The (110) surface of Ba3Sb2O [Pbam] (ending in Ba over Ba and Sb, from the bulk band edges) was studied in HSE06, where its ionization energy equals 2.83 eV.

Within HSE06, the (100) surface of BaMo(BO3)2 [P-1] (ending in half a plane of O over B, O, half a plane of O and BaMo, from the bulk band edges) is found to have an ionization energy of 6.17 eV.

Within r2SCAN+U, the RbBaMnO4 (001) surface [#62] (Ba termination above 2 O, from the bulk band edges) is found to have an ionization energy of 3.66 eV.

Within r²SCAN, the Cu2HgO4 (105) surface [#141] (Cu (out of 3 Cu) termination above 2 O (out of HgO3) and Cu, from the bulk band edges) is found to have an ionization energy of 7.04 eV.

the Ba2Cd(BO3)2 (001) surface [#12] (Ba termination above 2 O, from the bulk band edges) was studied in r²SCAN, where its ionization energy equals 4.25 eV.

Within r2SCAN+rVV10, the (130) surface of Al2Te2Se [Imm2] (ending in Al over Te, from the bulk band edges) is found to have an ionization energy of 6.50 eV.

The (10-10) surface plane of silver hexacyanocobaltate(III) [#162] (half a plane of Ag termination above 2 N, from the bulk band edges) was studied in HSE06, where its ionization energy equals 7.39 eV.

Within r²SCAN, the SrCaO2 (10-14) surface [#166] (SrCaO2 termination above SrCaO2, from the bulk band edges) is found to have an ionization energy of 4.09 eV.